When SiH2I2* → SiH2I* + I* on Si-terminated NbSi2(10-12) with 13.7 Si/nm² preadsorbed (cell cross-section 1.53 nm^2) is calculated with harmonic transition-state theory on rev-vdW-DF2 (remark: this method missed its lab check on clean surfaces' barriers; the surface itself rearranges; the layer has a lower arrangement that the search missed), the 300 °C reverse rate constant per site at unit coverages, log10(k/s⁻¹) is 1.2.
When the reaction CO* → C* + O* on Al-terminated RuAl(100) precovered with 11.2 CO per nm² (cell cross-section 1.07 nm^2) is calculated with harmonic transition-state theory on rev-vdW-DF2 (remark: this method missed its lab check on clean surfaces' barriers; an adsorbed state may be short-lived; the layer rearranges into a higher form than its reference, and a lower one may exist; the surface itself rearranges), the 300 °C reverse rate constant per site at unit coverages, log10(k/s⁻¹) is 0.2.
We ran harmonic transition-state theory on RPBE//rev-vdW-DF2 on the reaction Co(CH3CH(CH2)CH3)(tmeda)Cl* + H* → Co(tmeda)Cl* + CH3CH(CH3)CH3* on Al/Co-terminated CoAl(110) (tmeda: tetramethylethylenediamine) (remark: may include the slab's own magnetism; the program warned about an electronic state; the barrier may be far too high, as the path may not begin at the reactant's lowest pose; the path may not begin at the reactant's pose) and found that its 300 °C reverse rate constant per site at unit coverages, log10(k/s⁻¹) is -0.2.
We ran harmonic transition-state theory on rev-vdW-DF2 on the reaction Ir(EtCp)(chd)* → Ir(cyclo[C(CHCH3)CHCHCHCH])(chd)* + H* on Ir(111) (chd: 1,3-cyclohexadiene) (remark: this method missed its lab check on barriers; an adsorbate's ring lies on the surface, and has nearly left its metal) and found that its 300 °C reverse rate constant per site at unit coverages, log10(k/s⁻¹) is -16.5.
When the reaction Si3H8* → SiH3SiHSiH3* + H* on Ru/Si-terminated CsCl-type RuSi(110) precovered with 7.2 Cl per nm² (0.97 nm² cell) is calculated with harmonic transition-state theory on RPBE//rev-vdW-DF2 (remark: the surface itself rearranges; the layer rearranges into a higher form than its reference, and a lower one may exist; an adsorbate has partly split; an adsorbed state may be short-lived; the barrier may be too high, as the path starts above the reactants' lowest state), the 300 °C reverse rate constant per site at unit coverages, log10(k/s⁻¹) is 5.1.
When the surface dissociation step I2(ad) → 2 I(ad) on tungsten(110) is calculated with harmonic transition-state theory on RPBE//rev-vdW-DF2 (remark: no saddle, as the path falls straight to the products; a reactant or product has no intact minimum), the 300 °C reverse rate constant per site at unit coverages, log10(k/s⁻¹) is -7.9.
We ran harmonic transition-state theory on RPBE//rev-vdW-DF2 on the reaction [CH3][N]1[SiH]2[N]([CH3])[C]12[CH3]* → cyclo[C(CH3)N(CH3)SiHN(CH3)]* on Ni/Si-terminated NiSi(010) (axes b < a < c) (remark: it probably has a faster way to split; an earlier saddle may be higher; further bonds break past the saddle) and found that its log10 k_b(300 °C) in s⁻¹, backward reaction is 13.1 and its log10 of the reactive sticking probability at 300 °C is 0.0.
We ran harmonic transition-state theory on rev-vdW-DF2 on the surface step Si2H6* + I* ⟶ SiH3SiH2* + HI* on Mo5Si3(110) terminated by Si (remark: this method missed its lab check on barriers; the path's real top is probably higher; only an estimate, as no saddle converged; a reactant or product has no intact minimum) and found that its 300 °C reverse rate constant per site at unit coverages, log10(k/s⁻¹) is 12.8.